| compound | symmetry | functional | result |
|---|---|---|---|
| TaW | No. 35 | PET-MAD-S 1.6 (machine-learned potential) | volume per atom 16.9 Å3/atom |
| IrNi₃Si₄ | No. 6 | r2SCAN | density of states N(E) averaged over approximately E_F ± 0.4 eV 0.272 states/eV per atom |